DFT results

Task: estimate the rMS-RPBEl result for Sc₆BiSe₃ (P2₁/m, no. 11) (remark: doubtful: it includes the strain energy of another functional's geometry).
Answer: ΔE_f -1.05 eV per atom

Task: estimate the PBEsol result for Na5HCl4 (I4/mmm).
Answer: ΔE_f -1.50 eV per atom

Q: What does SevenNet-l3i5 (machine-learned potential) give for ordered AuAsSe₀.₅S₀.₅ (Pc, no. 7) (remark: doubtful: it includes the strain energy of another functional's geometry)?
A: The ΔE_f is -0.03 eV per atom.

Q: What does r2SCAN give for PdPtAg7 (P-6)?
A: The ΔE_f is 0.00 eV per atom.

Task: estimate the r2SCAN result for a two-dimensional structure of Ti₂VSn₂S₁₀ (C2/m, no. 12) (1-layer) (remark: doubtful: it includes the strain energy of another functional's geometry).
Answer: ΔE_f -0.97 eV per atom

Task: estimate the PET-OMat-S (machine-learned potential) result for RbVCl₆ (C2/m, no. 12) (remark: doubtful: it relaxed to a cell whose proportions differ from the given one's by over 8%).
Answer: ΔE_f -1.44 eV per atom

Task: estimate the r²SCAN+D4 result for GaTeSiAs (P3m1, no. 156) (remark: doubtful: it includes the strain energy of another functional's geometry).
Answer: ΔE_f -0.18 eV per atom

Task: estimate the r²SCAN+D3(BJ)+SOC result for CuBiSF₂ (Cmcm, no. 63) (remark: doubtful: it includes the strain energy of another functional's geometry).
Answer: ΔE_f -1.37 eV per atom

Q: What does OFR2 give for Mo₂Si₃C₅ (Imm2, no. 44) (remark: doubtful: it includes the strain energy of another functional's geometry)?
A: The ΔE_f is 0.27 eV per atom.

Q: What does PBEsol give for Cs₂CdNiF₆ (Fm-3m, no. 225) (remark: not the ground state)?
A: The ΔE_f is -2.28 eV per atom.

Task: estimate the r2SCAN result for Ag₂CuSnS₄ (I-4, no. 82).
Answer: ΔE_f -0.33 eV per atom

Q: What does vdW-DF3-opt1 give for ordered Cd₀.₅Hg₀.₂₅Mg₀.₁₂₅Zn₀.₁₂₅Te (P1, no. 1)?
A: The ΔE_f is -0.35 eV per atom.

Q: What does HSE06 give for In4SiCS2 (I-42m)?
A: The ΔE_f is -0.04 eV per atom.

Q: What does PBEsol give for Sc₄AgZn (P4/mmm, no. 123)?
A: The ΔE_f is -0.19 eV per atom.

Task: estimate the LDA result for ordered AlP₀.₂Sb₀.₈ (I-4, no. 82) (remark: doubtful: it includes the strain energy of another functional's geometry).
Answer: ΔE_f -0.21 eV per atom

Q: What does HSE06 give for AgSn₂Sb (R-3m, no. 166) (remark: doubtful: it includes the strain energy of another functional's geometry)?
A: The ΔE_f is 0.13 eV per atom.

Task: estimate the LDA result for Sr₆HfO₈ (Fm-3m, no. 225) (remark: doubtful: it includes the strain energy of another functional's geometry).
Answer: ΔE_f -3.30 eV per atom

Task: estimate the LDA result for ordered SnAs₀.₈P₀.₂ (I4/mmm, no. 139) (remark: doubtful: it includes the strain energy of another functional's geometry).
Answer: ΔE_f -0.03 eV per atom

Q: What does MACE-MPA-0 (machine-learned potential) give for Sn₃Ge₄C (P3m1, no. 156)?
A: The ΔE_f is 0.34 eV per atom.

Q: What does PBEsol give for Mg₃PtAl₃Ge₂ (P-62m, no. 189)?
A: The ΔE_f is -0.47 eV per atom.

Task: estimate the r2SCAN result for PdNi₄In (F-43m, no. 216).
Answer: ΔE_f -0.06 eV per atom

Q: What does HSE06+D3(BJ) give for Hf2Zr2S7Se (Cm) (remark: doubtful: it includes the strain energy of another functional's geometry)?
A: The ΔE_f is -1.81 eV per atom.

Q: What does PBEsol give for Sn₂GeSe₃ (P3m1, no. 156)?
A: The ΔE_f is -0.37 eV per atom.

Q: What does LDA give for AgCu (Cmmm, no. 65) (remark: doubtful: it includes the strain energy of another functional's geometry)?
A: The ΔE_f is 0.11 eV per atom.